Computed values

Pd5Si (space group Cmcm), neutral vacant Pd site (Va_Pd) (next to 10 Pd and 3 Si), Pd-rich case, periodic cell with 36 atoms by HSE06 (remark: doubtful: it includes the strain energy of another functional's geometry) => formation energy 1.73 eV
Mg2AsPO7 (space group Cm), neutral vacant O site (Va_O) (site 2 of 5), 55-atom cell, chemical potentials of the pure elements by rev-vdW-DF2 (remark: doubtful: it includes the strain energy of another functional's geometry) => formation energy 2.57 eV
Sc3PdCu8 (space group P3m1), neutral Pd antisite on the Sc site (Pd_Sc) (next to 12 Cu and 4 Sc), 36-atom cell, chemical potentials of the pure elements by N12 (remark: doubtful: it includes the strain energy of another functional's geometry) => formation energy -0.65 eV
V2Pt3 (space group I4/mmm), neutral Pt antisite on the vanadium site (Pt_V), Pt-rich case, periodic cell with 25 atoms by HSE06 (remark: doubtful: it includes the strain energy of another functional's geometry) => formation energy -0.52 eV
YZr3Al8 (space group P3m1), neutral vacant Al site (Va_Al) (site 2 of 4), 36-atom cell, chemical potentials of the pure elements by TM (remark: doubtful: it includes the strain energy of another functional's geometry) => formation energy 2.72 eV
La2Ni2GeAs (space group P-6m2), neutral Ge antisite on the As site (Ge_As), 24-atom cell, chemical potentials of the pure elements by r2SCAN => formation energy 1.35 eV
MgRh2Si (space group Fm-3m), neutral vacant Rh site (Va_Rh), 32-atom cell, chemical potentials of the pure elements by PET-MAD-S 1.6 (machine-learned potential) => formation energy 1.27 eV
Mg4Au2Sn (space group R-3m), neutral vacant Mg site (Va_Mg) (11-fold site), 28-atom cell, chemical potentials of the pure elements by HSE06 (remark: doubtful: it includes the strain energy of another functional's geometry) => formation energy 0.80 eV
Sr2Rh4AgSn3 (space group P-4m2), neutral vacant Rh site (Va_Rh) (site 1 of 3), 30-atom cell, chemical potentials of the pure elements by r2SCAN => formation energy 1.41 eV
Pt2NiCuAl6 (space group P3m1), neutral vacant Al site (Va_Al) (next to 3 Ni and 3 Pt), 30-atom cell, chemical potentials of the pure elements by r2SCAN+SOC (remark: doubtful) => formation energy 2.73 eV
LaNiRhSn2 (space group P4/nmm), neutral vacant Rh site (Va_Rh), 30-atom cell, chemical potentials of the pure elements by PBEsol => formation energy 1.33 eV
Y2H2BrI3 (space group P3m1), neutral interstitial Li (Li_i), 32-atom cell, chemical potentials of the pure elements by r2SCAN+D3(BJ) => formation energy 0.44 eV
In8PAs3Sb4 (space group R3m), neutral Sb-on-As antisite (site 2 of 3), 48-atom cell, from the pure elements by r2SCAN => formation energy 0.28 eV
SrGa2Te4 (space group Cccm), neutral Te vacancy (site 1 of 2), 28-atom cell, from the pure elements by r2SCAN => formation energy 2.12 eV
KMg2Cd2As3 (space group R-3m), neutral As vacancy (4-fold site), 32-atom cell, from the pure elements by PBEsol => formation energy 2.05 eV
NbPt6Sn (space group P4/mmm), neutral H interstitial, 32-atom cell, from the pure elements by r2SCAN+SOC => formation energy 1.10 eV